DFT results

r2SCAN gives K3Be2PaO6 [P-3m1] an energy separation ΔE to the next valence band of 0.41 eV. r2SCAN+rVV10 predicts that RbTlHg2Cl6 [C2/c] has a formation energy from the elements of -1.2 eV per atom. HSE06 gives CsCoF4 [I4/mcm] a calculated Eg of 4.2 eV. r2SCAN gives YNi4As2 [P42/mnm] a barycentre of the filled part of the As 4p band referenced to the Fermi energy of -4.77 eV. r2SCAN+U+rVV10 predicts that ordered Hf0.5Ti0.5Cl3 [P-31c] has an average titanium spin moment with its induced spin polarisation included of 2 μB. r2SCAN predicts that ordered Hf0.5Zr2.5N2 [C2/m] has a free-carrier plasma energy without interband screening of 3.40 eV, a minimum Drude plasma frequency over polarization directions of 2.45 eV, a first (lowest) plasmon energy of 15.63 eV, a total solar absorptance of an opaque surface of 44 %, a visible light transmittance of a 10 nm film of 25 % and a bandwidth of hyperbolic dispersion of 0.00 eV. r2SCAN predicts that Pd12Al3Sb [P4/mmm] has an average Bader charge of Pd of -0.49 e, an average Bader charge of Al of 1.73 e and an average Bader charge of Sb of 0.68 e. r2SCAN gives Ba3Sc2Ge4O14 [C2] a germanium 4p occupation number per atom of 1.0, a normalized first moment of the occupied Ge 4p projected density of states about the VBM of -4.37 eV, an oxygen 2p occupation number per atom of 5.1 and a normalized first moment of the occupied O 2p projected density of states about the VBM of -2.43 eV. r2SCAN predicts that Ni14RhAu [Amm2] has a net spin moment of 0.7 μB/atom. r2SCAN predicts that CrNi5As [P4/mmm] has a reflectance at 450 nm of 59 %, a reflectance at 550 nm of 62 %, a reflectance at 633 nm of 65 % and a reflectance at 650 nm of 65 %. r2SCAN+rVV10 predicts that InSb2S4F [C2/m] has a hole effective mass at 6° from the a* axis of 0.93 m₀, a hole effective mass along b of 1.5 m₀ and a hole band mass in a direction inclined at 6° to [001] of 3.1 m₀. r2SCAN gives Mg2Pt4AlSi3 [P-4m2] (remark: elastically unstable) a C11 of 151 GPa, a C12 of 154 GPa, a C13 of 131 GPa, a C33 of 252 GPa, a C44 of 21.4 GPa and a C66 of 59.6 GPa. r2SCAN+rVV10 predicts that C10H5BrO3 [P-1] has a carbon 2p occupation number per atom of 2.6, a normalized first moment of the occupied C 2p projected density of states about the VBM of -5.23 eV, a hydrogen 1s occupation number per atom of 0.7, a normalized first moment of the occupied H 1s projected density of states about the VBM of -6.05 eV, an oxygen 2p occupation number per atom of 4.3 and a normalized first moment of the occupied O 2p projected density of states about the VBM of -3.88 eV. r2SCAN predicts that YNi2Sn3 [I4/mmm] has an average QTAIM atomic volume of Y of 16.7 Å^3, an average QTAIM atomic volume of Ni of 16.6 Å^3 and an average QTAIM atomic volume of Sn of 24.4 Å^3. r2SCAN+U+rVV10 gives NH4NiPO4·6H2O [Pmn21] an average Bader charge of N of -1.20 e, an average Bader charge of H of 0.61 e, an average Bader charge of Ni of 1.43 e, an average Bader charge of P of 3.86 e and an average Bader charge of O of -1.39 e. r2SCAN with spin–orbit coupling gives C4H3BF2LiNO4 [Pnma] a spin-orbit-induced spin splitting in the valence band of 0.00 meV, a VB spin-splitting coefficient α of 0.00 eV Å, a spin-splitting energy ΔE (CB) of 0.00 meV and a spin-splitting parameter α of the conduction band of 0.00 eV Å. r2SCAN gives Sr2Zn5Al [Cmcm] an average QTAIM atomic volume of Sr of 19.5 Å^3, an average QTAIM atomic volume of Zn of 21.9 Å^3 and an average QTAIM atomic volume of Al of 26.9 Å^3. r2SCAN gives LaCuZnAl2 [Imm2] a magnitude of e²qQ/h at the Cu site of 4.94 MHz, a highest Cu NQR frequency of 2.53 MHz, a Vzz(Zn) of -2.76 ×10²¹ V/m², a (Vxx − Vyy)/Vzz at the Zn site of 0.52, a magnitude of e²qQ/h at the Zn site of 8.14 MHz and a highest Zn NQR frequency of 2.33 MHz. r2SCAN gives Y3CuIn3Ge2 [P-62m] a formation energy from the elements of -0.7 eV per atom. r2SCAN gives SrPd2AsH [Cmcm] a minimum Pd–H interatomic distance of 1.85 Å, a minimum Pd–As interatomic distance of 2.52 Å and a minimum Sr–H interatomic distance of 2.81 Å. r2SCAN+rVV10 gives C4H2Ag2O4 [P21/c] a band-gap shift per unit pressure of -58.1 meV/GPa, a calculated band gap volume deformation potential of 2.14 eV, a calculated volume deformation potential of the minimum direct band gap of 1.74 eV and a K of 36.9 GPa. r2SCAN with spin–orbit coupling predicts that KLiPbS2 [C2/m] has a spin-orbit-induced spin splitting in the valence band of 0.00 meV, a VB spin-splitting coefficient α of 0.00 eV Å, a spin-splitting energy ΔE (CB) of 0.00 meV and a spin-splitting parameter α of the conduction band of 0.00 eV Å. r2SCAN+U predicts that RbMnPuCl6 [P-31c] has a normalized first moment of the occupied Pu 5f projected density of states about the VBM of -0.55 eV, a chlorine 3p occupation number per atom of 5.5 and a normalized first moment of the occupied Cl 3p projected density of states about the VBM of -2.78 eV. r2SCAN+rVV10 gives Rb4AuI2Br [P2/m] a hole effective mass along b of 2.6 m₀, a hole band mass in a direction inclined at 2° to [001] of 7.8 m₀ and a hole effective mass at 2° from the a* axis of 30 m₀. r2SCAN+U gives BaFe2CmO5 [P4/mmm] a Fe spin moment magnitude (with SOC) of 3.69 μB and a Cm spin moment magnitude (with SOC) of 6.33 μB. r2SCAN gives Ca3Ag9In2 [Immm] an atomic volume of 22 Å^3/atom. r2SCAN+rVV10 predicts that C20H26N4 [P-1] has an average QTAIM atomic volume of C of 9.6 Å^3, an average QTAIM atomic volume of H of 6.7 Å^3 and an average QTAIM atomic volume of N of 12.5 Å^3. r2SCAN predicts that Nb2CrPt9 [P4/mmm] has an atomic volume of 15 Å^3/atom. r2SCAN+U gives Ba2NiTcO6 [R-3m] an E_above_hull of 17 meV/atom and a theoretical density of 6.49 g/cm3. r2SCAN+U predicts that K3AgCo2F9 [C2/m] has a formation energy from the elements of -2.5 eV per atom. r2SCAN+U+rVV10 predicts that alpha-VTeO4 [P21/c] has a shear modulus of 32.9 GPa, an elastic modulus (E) of 79.9 GPa, a Poisson ratio (ν) of 0.21, a theoretical density of 5.19 g/cm3, a K of 37.3 GPa and a universal anisotropy factor AU of 4.3. r2SCAN+U shifted to the HSE06 gap predicts that PbCrReO6 [P312] has a RI (long-wavelength limit) of 2.61, an electronic dielectric constant of 6.82, a refractive index at a wavelength of 589 nm of 3.16, a long-wavelength refractive-index anisotropy of 0.051, a birefringence (λ = 589 nm) of 0.131 and an E_onset (direct absorption, α = 1/μm) of 2.17 eV.